Relaxed structures from a DFT study of these cases, among others:
- the reaction HCl(g) → HCl(surface, split or whole) on initially bare rutile TiO2(110), after adsorbing 0.9 HCl per nm²
- the reaction HCl(g) → HCl(surface, split or whole) on initially bare rutile TiO2(110), after adsorbing 1.7 HCl per nm²
- the removal of one surface atom as H2O(g) on initially bare rutile TiO2(110), after adsorbing 1.7 HCl per nm²
- the reaction HCl(g) → HCl(surface, split or whole) on initially bare rutile TiO2(110), after adsorbing 2.6 HCl per nm²
- the removal of one surface atom as H2O(g) on initially bare rutile TiO2(110), after adsorbing 2.6 HCl per nm²
- the reaction HCl(g) → HCl(surface, split or whole) on initially bare rutile TiO2(110), after adsorbing 3.5 HCl per nm²
- the removal of one surface atom as H2O(g) on initially bare rutile TiO2(110), after adsorbing 3.5 HCl per nm²
- the reaction HCl(g) → HCl(surface, split or whole) on initially bare rutile TiO2(110), after adsorbing 5.2 HCl per nm²

They can include metastable forms and reference structures, such as a clean host or a free molecule. Learned potentials proposed many of the starting structures, and made any amorphous part.

The surface at one coverage (Cl9H21O78Ti36), relaxed in r2SCAN+rVV10 with the first 54 atoms held:
144
Lattice="10.9719 0 0 3.3121 10.4601 0 0 0 30" pbc="T T F"
H 0.693 0.504 2
H 3.074 2.247 2
H 5.455 3.991 2
H 7.835 5.734 2
H 10.216 7.477 2
H 12.597 9.221 2
H 6.201 1.511 2.433
O 2.484 1.582 2.391
O 4.865 3.325 2.391
H 8.581 3.255 2.433
H 10.962 4.998 2.433
O 7.245 5.068 2.391
H 2.371 6.741 2.433
O 9.626 6.812 2.391
H 4.751 8.485 2.433
O 12.007 8.555 2.391
H 7.132 10.228 2.433
O 3.415 10.299 2.391
O 6.676 0.872 3.001
O 9.057 2.615 3.001
O 11.438 4.358 3.001
O 2.846 6.102 3.001
O 5.227 7.845 3.001
O 7.608 9.588 3.001
Ti 0 0 4.27
Ti 5.486 0 4.27
O 9.032 0.152 4.27
O 4.321 1.591 4.27
Ti 2.381 1.743 4.27
Ti 7.867 1.743 4.27
O 11.413 1.895 4.27
O 6.701 3.335 4.27
Ti 4.761 3.487 4.27
Ti 10.247 3.487 4.27
O 2.821 3.639 4.27
O 9.082 5.078 4.27
Ti 1.656 5.23 4.27
Ti 7.142 5.23 4.27
O 5.202 5.382 4.27
O 11.463 6.821 4.27
Ti 4.037 6.973 4.27
Ti 9.523 6.973 4.27
O 7.583 7.125 4.27
O 2.871 8.565 4.27
Ti 6.417 8.717 4.27
Ti 11.903 8.717 4.27
O 9.963 8.869 4.27
O 5.252 10.308 4.27
O 6.676 0.872 5.538
O 9.057 2.615 5.538
O 11.438 4.358 5.538
O 2.846 6.102 5.538
O 5.227 7.845 5.538
O 7.608 9.588 5.538
O 2.405 1.733 6.285
O 4.782 3.474 6.283
O 7.165 5.22 6.275
O 9.547 6.963 6.285
O 11.923 8.704 6.285
O 3.338 10.447 6.276
O 8.627 0.717 7.513
Ti 1.228 0.879 7.503
Ti 6.701 0.862 7.544
O 4.754 1.001 7.543
O 11.012 2.466 7.524
Ti 9.074 2.603 7.547
O 7.138 2.749 7.534
O 2.419 4.206 7.531
Ti 5.963 4.337 7.476
O 9.524 4.496 7.545
O 4.796 5.946 7.522
Ti 2.862 6.086 7.52
Ti 8.387 6.12 7.508
O 11.902 6.235 7.545
O 7.179 7.695 7.527
Ti 5.241 7.833 7.536
O 3.313 7.98 7.54
O 9.548 9.429 7.528
Ti 7.624 9.582 7.527
Ti 13.09 9.559 7.495
O 5.689 9.721 7.546
Ti 3.582 2.596 7.61
Ti 11.448 4.349 7.567
Ti 10.737 7.838 7.629
O 0.008 0.005 8.794
O 2.396 1.735 8.813
O 4.784 3.476 8.814
O 7.158 5.226 8.79
O 9.535 6.971 8.816
O 11.926 8.712 8.815
O 6.704 0.835 9.499
O 9.082 2.592 9.495
O 2.864 6.087 9.518
O 5.254 7.816 9.514
O 11.474 4.351 9.557
O 7.622 9.576 9.566
Ti 5.567 0.002 10.677
O 6.732 3.32 10.739
Ti 1.694 5.227 10.697
Ti 7.185 5.179 10.665
Ti 6.418 8.64 10.744
Ti 3.349 10.43 10.669
O 9.033 0.128 10.786
O 4.34 1.566 10.775
O 11.441 1.894 10.763
Ti 10.197 3.388 10.814
Ti 4.789 3.46 10.801
O 2.853 3.624 10.806
O 9.114 5.07 10.758
O 5.221 5.357 10.764
O 11.479 6.806 10.788
Ti 4.079 6.931 10.817
O 7.599 7.118 10.76
O 2.902 8.56 10.751
O 9.993 8.87 10.812
O 5.263 10.286 10.766
Ti 2.402 1.72 10.888
Ti 7.965 1.745 10.89
Ti 9.545 6.949 10.897
Ti 11.943 8.699 10.893
O 9.067 2.603 12.004
O 2.899 6.107 12.049
O 5.216 7.811 12.048
O 6.661 0.912 12.083
Cl 11.49 4.371 12.608
Cl 7.61 9.565 12.589
O 10.934 0.067 12.73
O 7.152 5.21 12.715
H 6.207 1.46 12.752
H 2.845 6.025 13.046
H 5.084 8.071 13.069
H 0.736 0.373 13.244
Cl 2.346 1.675 13.169
Cl 4.953 3.377 13.163
H 6.473 4.724 13.23
Cl 9.474 6.924 13.164
Cl 12.036 8.687 13.179
H 13.71 9.883 13.237
H 7.733 5.738 13.296
Cl 4.809 8.508 14.74
Cl 2.824 5.924 15.014
H 3.609 7.028 14.995
H 6.173 7.033 15.443
Cl 6.938 6.024 15.789

The surface at one coverage (Cl9H21O78Ti36), relaxed in r2SCAN+rVV10 with the first 54 atoms held:
144
Lattice="10.9719 0 0 3.3121 10.4601 0 0 0 30" pbc="T T F"
H 0.693 0.504 2
H 3.074 2.247 2
H 5.455 3.991 2
H 7.835 5.734 2
H 10.216 7.477 2
H 12.597 9.221 2
H 6.201 1.511 2.433
O 2.484 1.582 2.391
O 4.865 3.325 2.391
H 8.581 3.255 2.433
H 10.962 4.998 2.433
O 7.245 5.068 2.391
H 2.371 6.741 2.433
O 9.626 6.812 2.391
H 4.751 8.485 2.433
O 12.007 8.555 2.391
H 7.132 10.228 2.433
O 3.415 10.299 2.391
O 6.676 0.872 3.001
O 9.057 2.615 3.001
O 11.438 4.358 3.001
O 2.846 6.102 3.001
O 5.227 7.845 3.001
O 7.608 9.588 3.001
Ti 0 0 4.27
Ti 5.486 0 4.27
O 9.032 0.152 4.27
O 4.321 1.591 4.27
Ti 2.381 1.743 4.27
Ti 7.867 1.743 4.27
O 11.413 1.895 4.27
O 6.701 3.335 4.27
Ti 4.761 3.487 4.27
Ti 10.247 3.487 4.27
O 2.821 3.639 4.27
O 9.082 5.078 4.27
Ti 1.656 5.23 4.27
Ti 7.142 5.23 4.27
O 5.202 5.382 4.27
O 11.463 6.821 4.27
Ti 4.037 6.973 4.27
Ti 9.523 6.973 4.27
O 7.583 7.125 4.27
O 2.871 8.565 4.27
Ti 6.417 8.717 4.27
Ti 11.903 8.717 4.27
O 9.963 8.869 4.27
O 5.252 10.308 4.27
O 6.676 0.872 5.538
O 9.057 2.615 5.538
O 11.438 4.358 5.538
O 2.846 6.102 5.538
O 5.227 7.845 5.538
O 7.608 9.588 5.538
O 2.405 1.739 6.292
O 4.781 3.47 6.291
O 7.165 5.216 6.281
O 9.55 6.96 6.291
O 11.92 8.705 6.287
O 3.336 10.45 6.278
O 8.63 0.718 7.531
Ti 1.245 0.886 7.516
O 11.008 2.464 7.534
Ti 9.068 2.601 7.505
O 7.14 2.751 7.547
O 2.414 4.202 7.526
Ti 5.955 4.34 7.481
O 9.52 4.493 7.55
O 4.796 5.942 7.517
Ti 2.866 6.086 7.487
Ti 8.378 6.114 7.515
O 11.901 6.236 7.547
O 7.179 7.688 7.519
O 3.299 7.977 7.535
O 9.561 9.434 7.533
Ti 7.63 9.578 7.527
Ti 13.105 9.57 7.47
O 5.69 9.729 7.532
Ti 6.691 0.86 7.639
O 4.759 1.008 7.551
Ti 3.591 2.602 7.616
Ti 11.45 4.347 7.592
Ti 5.248 7.846 7.575
Ti 10.726 7.829 7.606
O 0.005 0.012 8.791
O 2.4 1.735 8.827
O 4.774 3.488 8.83
O 7.164 5.209 8.799
O 9.531 6.973 8.822
O 11.923 8.707 8.821
O 9.071 2.594 9.511
O 2.874 6.052 9.497
O 5.247 7.84 9.49
O 7.632 9.569 9.5
O 6.696 0.852 9.563
O 11.472 4.353 9.564
Ti 1.707 5.231 10.71
Ti 7.143 5.256 10.667
O 5.216 5.379 10.748
Ti 4.078 6.977 10.684
O 2.909 8.552 10.698
O 5.266 10.294 10.743
Ti 3.357 10.408 10.659
O 9.044 0.124 10.801
O 4.354 1.593 10.815
Ti 7.916 1.779 10.802
O 11.444 1.891 10.796
O 6.708 3.313 10.795
Ti 10.184 3.403 10.828
Ti 4.788 3.463 10.83
O 2.832 3.63 10.824
O 9.113 5.069 10.783
O 11.474 6.789 10.79
O 7.592 7.098 10.758
Ti 11.903 8.741 10.791
O 10.004 8.861 10.813
Ti 8.725 10.383 10.804
Ti 2.381 1.732 10.898
Ti 9.562 6.93 10.891
Ti 6.494 8.738 10.883
O 9.076 2.596 12.011
O 2.883 6.18 12.038
O 5.218 7.821 12.048
O 7.605 9.556 11.998
Cl 11.485 4.368 12.635
Cl 6.709 0.84 12.652
O 7.151 5.242 12.729
H 2.433 6.771 12.68
O 3.37 10.38 12.719
H 5.215 7.577 12.996
Cl 2.406 1.567 13.187
Cl 4.781 3.623 13.196
H 7.862 5.672 13.25
Cl 9.399 7.028 13.177
Cl 12.166 8.533 13.167
H 13.639 9.933 13.237
H 0.663 0.475 13.252
H 6.619 4.624 13.269
H 9.343 2.232 13.61
H 4.503 5.524 14.215
Cl 4.563 6.671 14.847
Cl 9.589 1.926 14.874
H 8.264 3.599 15.603
Cl 7.472 4.595 15.858
